[r2SCAN] Ni3PtGe2 (P4mm, No. 99): modulus of rigidity (G) = 32.8 GPa, Young modulus = 93.2 GPa, Poisson's ratio = 0.42, density ρ = 11 g/cm3, bulk modulus −V(∂P/∂V) = 190 GPa, universal anisotropy index A^U = 4.3
[r2SCAN] Ca4RuN4 (P-1, No. 2): modulus of rigidity (G) = 50.7 GPa, Young modulus = 130 GPa, Poisson's ratio = 0.28, density ρ = 3.86 g/cm3, bulk modulus −V(∂P/∂V) = 97.3 GPa, universal anisotropy index A^U = 0.42
[r2SCAN] NbAu4Zn3 (P4/mmm): modulus of rigidity (G) = 35.9 GPa, Young modulus = 99.6 GPa, Poisson's ratio = 0.39, density ρ = 13.9 g/cm3, bulk modulus −V(∂P/∂V) = 148 GPa, universal anisotropy index A^U = 1.9
[r2SCAN] Ba2NiSn3 (Fmmm): modulus of rigidity (G) = 24.7 GPa, Young modulus = 62.2 GPa, Poisson's ratio = 0.26, density ρ = 5.88 g/cm3, bulk modulus −V(∂P/∂V) = 41.1 GPa, universal anisotropy index A^U = 0.29
[r²SCAN+rVV10] Ba2La4As3N2 (I4/mmm): modulus of rigidity (G) = 29.1 GPa, Young modulus = 75.1 GPa, Poisson's ratio = 0.29, density ρ = 5.84 g/cm3, bulk modulus −V(∂P/∂V) = 59.2 GPa, universal anisotropy index A^U = 0.79
[r2SCAN] La5NiSn2 (Pbam, No. 55): modulus of rigidity (G) = 22.6 GPa, Young modulus = 58.8 GPa, Poisson's ratio = 0.30, density ρ = 6.47 g/cm3, bulk modulus −V(∂P/∂V) = 46.9 GPa, universal anisotropy index A^U = 0.82
[r2SCAN] Pt2NbAl (P63/mmc, No. 194): modulus of rigidity (G) = 75.2 GPa, Young modulus = 203 GPa, Poisson's ratio = 0.35, density ρ = 13 g/cm3, bulk modulus −V(∂P/∂V) = 221 GPa, universal anisotropy index A^U = 0.75
[r2SCAN] AgZn5 (P-62m): modulus of rigidity (G) = 57.6 GPa, Young modulus = 145 GPa, Poisson's ratio = 0.26, density ρ = 8.30 g/cm3, bulk modulus −V(∂P/∂V) = 101 GPa, universal anisotropy index A^U = 0.02
[r2SCAN] Mg4InSn5 (P4/mmm, No. 123): modulus of rigidity (G) = 8.2 GPa, Young modulus = 23.2 GPa, Poisson's ratio = 0.42, density ρ = 5.50 g/cm3, bulk modulus −V(∂P/∂V) = 46.6 GPa, universal anisotropy index A^U = 1.1
[r2SCAN] Tb4RhCd (F-43m): modulus of rigidity (G) = 29.1 GPa, Young modulus = 75.6 GPa, Poisson's ratio = 0.30, density ρ = 9.03 g/cm3, bulk modulus −V(∂P/∂V) = 62.6 GPa, universal anisotropy index A^U = 0.00
[r2SCAN] Sr2CaAl2Ge2 (Immm): modulus of rigidity (G) = 31.1 GPa, Young modulus = 75.9 GPa, Poisson's ratio = 0.22, density ρ = 3.60 g/cm3, bulk modulus −V(∂P/∂V) = 44.3 GPa, universal anisotropy index A^U = 0.36
[r2SCAN] HfRh4Zn3 (P4/mmm, No. 123): modulus of rigidity (G) = 83.8 GPa, Young modulus = 220 GPa, Poisson's ratio = 0.31, density ρ = 11.5 g/cm3, bulk modulus −V(∂P/∂V) = 197 GPa, universal anisotropy index A^U = 0.29
[r2SCAN] BaTa2O3(PO4)2 (R-3m, No. 166): modulus of rigidity (G) = 55.2 GPa, Young modulus = 137 GPa, Poisson's ratio = 0.24, density ρ = 5.20 g/cm3, bulk modulus −V(∂P/∂V) = 80.4 GPa, universal anisotropy index A^U = 0.90
[r2SCAN] YAuSn (P63mc, No. 186): modulus of rigidity (G) = 47.1 GPa, Young modulus = 120 GPa, Poisson's ratio = 0.27, density ρ = 9.51 g/cm3, bulk modulus −V(∂P/∂V) = 84.0 GPa, universal anisotropy index A^U = 0.23
[r²SCAN+rVV10] CuHgSI (Pna21, No. 33): modulus of rigidity (G) = 13.2 GPa, Young modulus = 35.6 GPa, Poisson's ratio = 0.35, density ρ = 6.81 g/cm3, bulk modulus −V(∂P/∂V) = 40.4 GPa, universal anisotropy index A^U = 0.30 [expt.: CuHgSI (orthorhombic, low-temperature): density = 6.71 g/cm³]
[r2SCAN] YbTi2Al20 (Fd-3m, No. 227): modulus of rigidity (G) = 61.4 GPa, Young modulus = 151 GPa, Poisson's ratio = 0.23, density ρ = 3.48 g/cm3, bulk modulus −V(∂P/∂V) = 92.7 GPa, universal anisotropy index A^U = 0.25